Calculated properties

* Ni9CoSn2 [P4/mmm]: r2SCAN meta-GGA formation energy -0.1 eV per atom
* PdO2F [C2221]: optB86b-vdW (remark: doubtful: it includes the strain energy of another functional's geometry) formation energy -0.6 eV per atom
* Mo2TaS3Se3 [Cm]: PET-MAD-S 1.6 (machine-learned potential) (remark: doubtful: it includes the strain energy of another functional's geometry) formation energy -1.0 eV per atom
* Pb2GeCl6 [R-3m]: r2SCAN+rVV10 formation energy -1.2 eV per atom
* Zr2VTaSe8 [P-1]: optB88-vdW (remark: doubtful: it includes the strain energy of another functional's geometry) formation energy -1.1 eV per atom
* Al2Cd2Te4Se [P-3m1]: HSE06+D3(BJ) (remark: doubtful: it includes the strain energy of another functional's geometry) formation energy -0.4 eV per atom
* TaHfK2O6 [P4/mmm]: MACE-MPA-0 (machine-learned potential) formation energy -2.8 eV per atom
* AgBa2B2Se6 [C2/m]: MACE-MPA-0 (machine-learned potential) formation energy -0.8 eV per atom
* Hf3Pd2Ni2P4 [Pm]: SCAN+rVV10 (remark: doubtful: it includes the strain energy of another functional's geometry) formation energy -1.0 eV per atom
* GaAl5Ag12 [P-62m]: HSE06 hybrid DFT formation energy -0.1 eV per atom
* K5CsAs2 [P3m1]: SCAN+rVV10 formation energy -0.4 eV per atom
* TaN [P-62m]: DFT (PBEsol) formation energy -1.4 eV per atom; vs measured: TaN (phase not stated): formation enthalpy -1.26 eV/atom (298 K)
* MgLiAsO4 [I-4]: TM formation energy -2.0 eV per atom
* AuScTe2 [R-3m]: SCAN+rVV10 (remark: doubtful: it includes the strain energy of another functional's geometry) formation energy -0.6 eV per atom
* MgBe4Te5 [I-4m2]: DFT (PBEsol) formation energy -0.4 eV per atom
* Ni7Ge3Si [P-6m2]: HSE06 hybrid DFT formation energy -0.3 eV per atom
* CdCu7 [Fm-3m]: DFT-LDA formation energy 0.1 eV per atom
* CO2 [Pbcn]: BEEF-vdW formation energy -1.4 eV per atom
* Cu2Ni4Co [C2/m]: DFT (PBEsol) formation energy 0.0 eV per atom
* NiFe2Mn [P4/mmm]: AM05 (remark: doubtful: it includes the strain energy of another functional's geometry) formation energy 0.0 eV per atom
* ScAg2NaCl6 [R3]: DFT-LDA (remark: doubtful: it includes the strain energy of another functional's geometry) formation energy -1.6 eV per atom
* MgLa2Li3Al4 [P-4m2]: HSE06 hybrid DFT formation energy -0.2 eV per atom
* SmS2 [P4/nmm]: PET-OMat-S (machine-learned potential) (remark: doubtful: it includes the strain energy of another functional's geometry) formation energy -1.7 eV per atom
* C10H7P3 [P-1]: rVV10 formation energy 0.1 eV per atom